compound & space group & system & functional & remark & result \\
\hline
In$_{3}$Na$_{5}$O$_{4}$ & C2/m & - & PBEsol & - & density of states within about 0.4 eV of the Fermi energy 0.145 states/eV per atom \\
spinel MgO$_{4}$Ti$_{2}$ & - & at 2.5 GPa & PBEsol & - & density of states within about 0.4 eV of the Fermi energy 0.558 states/eV per atom \\
Li$_{2}$NbSe$_{2}$ & P$\bar{4}$m2 & P-4m2 order with 67% unlike pairs & MS2 & - & density of states within about 0.4 eV of the Fermi energy 0.849 states/eV per atom \\
CoRh & P$\bar{6}$m2 & - & r²SCAN & - & density of states within about 0.4 eV of the Fermi energy 1.006 states/eV per atom; spin polarization P close to the Fermi level -30.60 %; largest local magnetic moment (spin contribution) 2.006 μ_B \\
Ti4Co7Ge6 & Im-3m & +6.75% shear strain between [110] and [001] & PBEsol & - & density of states within about 0.4 eV of the Fermi energy 0.647 states/eV per atom; energy difference ΔE with respect to the unstrained lattice 21.84 meV per atom; shear stress 8.091 GPa \\
Hf3Zr3AlPb & R-3 & - & r²SCAN & - & density of states within about 0.4 eV of the Fermi energy 1.068 states/eV per atom \\
WHf5Cr2N8 & Cm & - & PBEsol & not the ground state & density of states within about 0.4 eV of the Fermi energy 0.414 states/eV per atom; spin polarization P close to the Fermi level -12.42 %; largest local magnetic moment (spin contribution) 0.848 μ_B \\
Te & Cmmm & - & PBE+D3(BJ) & - & density of states within about 0.4 eV of the Fermi energy 0.556 states/eV per atom; E − E(P3221) 18.83 meV per atom \\
NiPd$_{4}$Pt$_{3}$Si$_{8}$ & Pm & at 12 GPa & r²SCAN & - & density of states within about 0.4 eV of the Fermi energy 0.227 states/eV per atom \\
La$_{5}$Sn$_{3}$ & P6$_{3}$/mcm & - & PBEsol & doubtful: the average over energy may be far from the value at the Fermi level itself, and can even change the other way & density of states within about 0.4 eV of the Fermi energy 1.156 states/eV per atom \\
CrN$_{2}$Nb & P$\bar{6}$m2 & spins alternating (10-11) planes & PBEsol & - & density of states within about 0.4 eV of the Fermi energy 0.579 states/eV per atom; largest local magnetic moment (spin contribution) 0.691 μ_B; E − E(FM start) -6.94 meV per Cr atom \\
HfNbV2O8 & P2 & - & r²SCAN & - & density of states within about 0.4 eV of the Fermi energy 0.318 states/eV per atom; spin polarization P close to the Fermi level 99.98 %; largest local magnetic moment (spin contribution) 1.273 μ_B \\